CoNiAl2 (Pmm2), (110) surface, 6.5 Å film by PET-OMat-S (machine-learned potential) → surface energy 1.30 J/m²
(11-20)-oriented MoRu surface (P-6m2), 9.6 Å film by PET-OMat-S (machine-learned potential) → surface energy 2.56 J/m²
(010)-oriented ordered LiGaSe1.5S0.5 surface (Cm), 7.9 Å film by SevenNet-l3i5 (machine-learned potential) → surface energy 0.17 J/m²
(010)-oriented monoclinic ZrO2 surface (P21/c), 7.8 Å film by DFT (PBEsol) → surface energy 2.46 J/m² [experimental value: ZrO2 (monoclinic, P21/c): mean surface energy = 3.4 J/m² (surface enthalpy, anhydrous surface, averaged over facets, calorimetry on nanoparticles)]
(11-20)-oriented ordered Cd0.5Hg0.5Te surface (P3m1), 4.6 Å film by DFT (LDA) (remark: doubtful: it includes the strain energy of another functional's geometry) → surface energy 0.24 J/m²
(0001)-oriented Zr3CN surface (R-3), 5.3 Å film by PET-OMat-S (machine-learned potential) → surface energy 2.64 J/m²
(010)-oriented o-ZrRuP surface, 3.9 Å film by DFT (PBEsol) → surface energy 2.46 J/m²
HfNb2 (P-3m1), (11-20) surface, 9.4 Å film by r2SCAN+rVV10 (remark: doubtful: it includes the strain energy of another functional's geometry) → surface energy 2.23 J/m²
(110)-oriented CdTe surface, 9.3 Å film by LAK (remark: doubtful: it includes the strain energy of another functional's geometry) → surface energy 0.28 J/m²
(100)-oriented θ-Al2O3 surface (C2/m), 11.5 Å film by DFT (PBE) (remark: doubtful: it includes the strain energy of another functional's geometry) → surface energy 0.59 J/m² [experimental value: Al2O3 (phase not stated): mean surface energy = 0.905 J/m² (face)]
MoP (P-6m2), (11-20) surface, 11.3 Å film by DFT (PBEsol) (remark: doubtful: it includes the strain energy of another functional's geometry) → surface energy 2.68 J/m²
ScAlO3 (C2/m), (100) surface, 10.6 Å film by DFT (LDA) (remark: doubtful: it includes the strain energy of another functional's geometry) → surface energy 2.00 J/m²
(001)-oriented NaCl-type ScBi surface, 14.9 Å film by DFT (PBEsol) → surface energy 0.59 J/m²
(001)-oriented Ni surface, 14.1 Å film by EAM (force field) → surface energy 1.87 J/m² [experimental value: Ni (Fm-3m): mean surface energy = 2.28 J/m² (crystal-vapor)]
(11-20)-oriented AgBiS2 surface (R-3m), 6.0 Å film by DFT (PBE) (remark: doubtful: it includes the strain energy of another functional's geometry) → surface energy 0.54 J/m²
(110)-oriented chalcopyrite CdGeAs2 surface, 12.6 Å film by DFT (LDA) → surface energy 0.68 J/m²